{"formula": "2H-WS2", "sg": "P6_3/mmc, hexagonal", "case": "N_S-O_S associate", "xc": "hybrid DFT (HSE06)", "remark": "N_S–O_S(0) has its parts in two layers", "E_b (Fermi energy at the valence band edge, energy cost of separating the pair) [eV]": 0.00, "E_b (neutral defects, energy cost of separating the pair) [eV]": 0.00}
{"formula": "Sc6As2S", "sg": "C2/m", "case": "(001) surface, ending in As over Sc and, on the other side, ending in Sc over S", "xc": "DFT (r2SCAN)", "average surface energy [J/m²]": 1.17, "isotropic part of the mean tensile surface stress [N/m]": 0.7}
{"formula": "Ni1 Pt1 Si2 (100) surface", "sg": "P2_1/m, monoclinic", "case": "outermost layer half a layer of Si, subsurface Si and 2 Ni", "xc": "DFT (r2SCAN)", "vacuum work function [eV]": 4.79}
{"formula": "Bi2 Mg1 O4", "sg": "C2/m, monoclinic", "case": "Mg_i, at the allowed chemical potentials that minimize its formation energy", "xc": "r2SCAN with HSE06 band edges", "remark": "further charges may be stable", "defect formation energy at mid-gap [eV]": 1.88}
{"formula": "Y5Sb3", "sg": "P63/mcm", "case": "(0001) surface, ending in Y3Sb3 over 2 Y", "xc": "r2SCAN+rVV10", "vacuum work function [eV]": 3.57}
{"formula": "4H-SiC", "sg": "P6_3mc, hexagonal", "case": "H_i-H_i associate", "xc": "hybrid DFT (HSE06)", "E_b (Fermi energy at the valence band edge, energy cost of separating the pair) [eV]": -0.24, "E_b (Fermi energy at mid-gap, energy cost of separating the pair) [eV]": 1.36, "E_b (Fermi energy at the conduction band edge, energy cost of separating the pair) [eV]": -0.32, "E_b (neutral defects, energy cost of separating the pair) [eV]": 2.90}
{"formula": "Fe1 Ir3", "sg": "Pm-3m, cubic", "case": "P at infinite dilution", "xc": "DFT (r2SCAN)", "remark": "it replaces Ir", "enthalpy of solution at saturation [eV]": 1.58, "volume difference relative to the pure host [Å³ per solute atom]": -0.8}
{"formula": "ferroelectric orthorhombic HfO2", "case": "F_O-Sr_Hf associate", "xc": "DFT (r2SCAN)", "remark": "the host may rearrange around F_O–Sr_Hf(+2); the host may rearrange around F_O–Sr_Hf(+1)", "(+/2+) double donor level above the valence band [eV]": -0.13}
{"formula": "Be1 Hg1 Se2", "sg": "Pna2_1, orthorhombic", "case": "Se_i", "xc": "r2SCAN with HSE06 band edges", "zero-phonon line for electron capture in charge state +1 [eV]": 1.37, "E_rel (e⁻ capture at q = +1) [eV]": 0.36, "⟨ħω⟩ (e⁻ capture, initial q = +1) [meV]": 29, "S (Huang–Rhys, lower bound) for e⁻ capture at q = +1": 12.6, "classical CC-diagram barrier to nonradiative electron trapping by a defect of charge +1 [eV]": 0.70, "peak emission energy E_em for electron capture at charge +1 (if radiative) [eV]": 1.01}
{"formula": "O8 P2 Sn1 Sr1 Zn1", "sg": "P-1, triclinic", "case": "Al_Zn, at the allowed chemical potentials that minimize its formation energy", "xc": "r2SCAN with HSE06 band edges", "formation energy in the +1 charge state with the Fermi level at the valence band maximum [eV]": -1.57, "formation energy in the 0 charge state with the Fermi level at the valence band maximum [eV]": 1.38, "formation energy in the -1 charge state with the Fermi level at the valence band maximum [eV]": 5.82}
{"formula": "Au1 Bi2 Pd1 (10-11) surface", "sg": "P-3m1, trigonal", "case": "outermost layer half a layer of Pd, subsurface Bi", "xc": "DFT (r2SCAN)", "specific surface energy [J/m²]": 0.68}
{"formula": "ordered Ba0.875Sr0.125TiO3", "sg": "I4mm, tetragonal", "case": "neutral V_Ba, Wyckoff 2a, (x, y, z) = (0, 0, 0.25), Ba-rich chemical potentials", "xc": "DFT (r2SCAN)", "unrelaxed E_form [eV]": 10.29, "change in total magnetization [μ_B]": 1.9}
{"formula": "Na2SiO2(OH)2·4H2O", "sg": "P-1", "case": "interstitial H", "xc": "r2SCAN+rVV10 with HSE06 band edges", "(-/+) transition level above the valence band [eV]": 4.11, "(-/+) transition level below the conduction band [eV]": 2.29}
{"formula": "Cd3BeS4", "sg": "I-42m", "case": "interstitial Be, in the growth that favours it most", "xc": "r2SCAN with HSE06 band edges", "remark": "further charges may be stable", "formation energy in the +2 charge state with the Fermi level at the valence band maximum [eV]": -1.75, "formation energy in the +1 charge state with the Fermi level at the valence band maximum [eV]": 0.82, "formation energy in the 0 charge state with the Fermi level at the valence band maximum [eV]": 3.49}
{"formula": "ordered CdTe0.2S0.8 (01-120) surface", "sg": "R3m, rhombohedral", "case": "outermost layer Cd5TeS4, subsurface Cd5TeS4", "xc": "r2SCAN+rVV10", "average surface energy [J/m²]": 0.48, "isotropic part of the mean tensile surface stress [N/m]": 0.2}
{"formula": "Al1 O4 V1", "sg": "C2/m, monoclinic", "case": "F_O, atomic position 4i: 0.14, 0, 0.01", "xc": "hybrid DFT (HSE06)", "remark": "further charges may be stable", "(0/+) donor level above the valence band [eV]": 2.11, "(0/+) donor level below the conduction band [eV]": 1.76}
{"formula": "ordered Mg0.5Cd0.5Se", "sg": "P3m1, trigonal", "case": "V_Se, at (0, 0, 0.63) on Wyckoff site 1a, growth optimized to form this defect", "xc": "r2SCAN+rVV10 with HSE06 band edges", "defect formation energy at mid-gap [eV]": 1.31}
{"formula": "Hf3 O12 Sn1 Sr4", "sg": "P-1, triclinic", "case": "Li_Sr, atomic position 2i: 0.01, 0.52, 0.25", "xc": "r2SCAN with HSE06 band edges", "(-/0) acceptor level above the valence band [eV]": 0.95, "(-/0) acceptor level below the conduction band [eV]": 4.98}
{"formula": "ordered Mg0.25Zn0.75O", "sg": "Cm, monoclinic", "case": "V_Mg", "xc": "r2SCAN with HSE06 band edges", "remark": "further charges may be stable", "number of unpaired spins in charge state +2": 2, "number of unpaired spins in charge state -1": 1, "number of unpaired spins in charge state -2": 0.00}
{"formula": "P3 Tc1 (011) surface", "sg": "Pnma, orthorhombic", "case": "outermost layer P, subsurface TcP2", "xc": "DFT (r2SCAN)", "shift of the outer P atoms toward the vacuum, relative to the slab midplane [Å]": -0.23}
{"formula": "Al3 Dy2 Si2 (11-2) surface", "sg": "C2/m, monoclinic", "case": "outermost layer Si, subsurface Dy2Al3", "xc": "DFT (r2SCAN)", "mean of the two principal surface stresses (tension positive) [N/m]": 0.8}
{"formula": "Ca2ZrSi4O12", "sg": "P21/m", "case": "(100) surface, ending in Ca over 4 O, 4 Si, 2 O, O, O, 4 O and Ca2Zr2, from the bulk band edges", "xc": "DFT (r2SCAN)", "ionization energy [eV]": 8.48}
{"formula": "Pd6Pt3Sn", "sg": "P21/m", "case": "neutral Pd vacancy, site 2e at 0.36 0.25 0.8, Pd-rich", "xc": "DFT (r2SCAN)", "remark": "ends as Sn on Pd's site beside a vacancy of Sn", "unrelaxed E_form [eV]": 1.36, "change in total magnetization [μ_B]": 0.0}
{"formula": "Bi1 Ga2 S4", "sg": "P4/nnc, tetragonal", "case": "Cl_S", "xc": "r2SCAN with HSE06 band edges", "remark": "further charges may be stable", "(-/+) transition level above the valence band [eV]": 2.25, "(-/+) transition level below the conduction band [eV]": 1.05}
{"formula": "Bi2 O7 Si2", "sg": "C2/m, monoclinic", "case": "As_Si", "xc": "r2SCAN with HSE06 band edges", "(-/+) transition level above the valence band [eV]": 2.15, "(-/+) transition level below the conduction band [eV]": 1.33}
{"formula": "Bi1 In3 S4", "sg": "Cc, monoclinic", "case": "Ni_Bi, at the allowed chemical potentials that minimize its formation energy", "xc": "r2SCAN+rVV10 with HSE06 band edges", "formation energy in the +3 charge state with the Fermi level at the valence band maximum [eV]": -0.48, "formation energy in the +2 charge state with the Fermi level at the valence band maximum [eV]": -0.33, "formation energy in the +1 charge state with the Fermi level at the valence band maximum [eV]": 0.03, "formation energy in the 0 charge state with the Fermi level at the valence band maximum [eV]": 1.22}
{"formula": "As2 Ba2 Ge1", "sg": "P2_1/c, monoclinic", "case": "O_As, lattice site 4e (0.24, 0.6, 0.66), growth environment where the defect forms most readily", "xc": "r2SCAN+rVV10 with HSE06 band edges", "formation energy in the +1 charge state with the Fermi level at the valence band maximum [eV]": 1.03, "formation energy in the 0 charge state with the Fermi level at the valence band maximum [eV]": 1.60, "formation energy in the -1 charge state with the Fermi level at the valence band maximum [eV]": 1.82}
{"formula": "Ba1 Cu1 F1 O4 P1", "sg": "P2_12_12_1, orthorhombic", "xc": "DFT (r2SCAN)", "energy above the convex hull [meV per atom]": 0.0, "cohesive energy (E_coh) [eV/atom]": 5.27, "mass per unit volume [g/cm3]": 5.02}
{"formula": "Sr2MnGe2O7", "sg": "P-421m", "case": "(110) surface, ending in half a plane of Mn over 2 O", "xc": "r2SCAN+U", "on-site magnetic moment μ of the outermost Mn atoms [μ_B]": 4.09}
{"formula": "bixbyite Y2O3", "case": "Pt_i, at the allowed chemical potentials that minimize its formation energy", "xc": "r2SCAN with HSE06 band edges", "remark": "further charges may be stable", "defect formation energy at mid-gap [eV]": 4.11}
{"formula": "Sb1 Se3 Y1", "sg": "P2_1/m, monoclinic", "case": "F_Se, at (0.1, 0.25, 0.66) on a 2e lattice site", "xc": "hybrid DFT (HSE06)", "(0/+) donor level above the valence band [eV]": 0.99, "(0/+) donor level below the conduction band [eV]": 0.35, "(-/0) acceptor level above the valence band [eV]": 1.10, "(-/0) acceptor level below the conduction band [eV]": 0.23}
{"formula": "Be2C", "sg": "Fm-3m", "case": "interstitial Li, in the growth that favours it most", "xc": "r2SCAN with HSE06 band edges", "defect formation energy at mid-gap [eV]": 2.67}